{"compound": "lanthanum-doped wurtzite Al0.83Sc0.17N (12.5% of cation sites)", "system": "zero pressure, one Al34Sc8La6N48 SQS, single-domain state", "method": "r2SCAN+rVV10", "remark": "not checked against measurements", "C11 [GPa]": 251, "C12 [GPa]": 136, "C13 [GPa]": 114, "C33 [GPa]": 236, "C44 [GPa]": 77}
{"compound": "ytterbium-doped wurtzite AlN (4.17% of cation sites)", "system": "zero pressure, one Al46Yb2N48 SQS, single-domain state", "method": "r2SCAN+rVV10", "remark": "not checked against measurements", "C11 [GPa]": 385, "C12 [GPa]": 140, "C13 [GPa]": 113, "C33 [GPa]": 356, "C44 [GPa]": 116}